crystal & space group & functional & atomic volume [Å³ per atom] \\
\hline
CoBr2 & Pnnm & r²SCAN+rVV10 & 23.2 \\
AuSbO$_{2}$ & Ama2, No. 40 & r²SCAN+rVV10 & 18.0 \\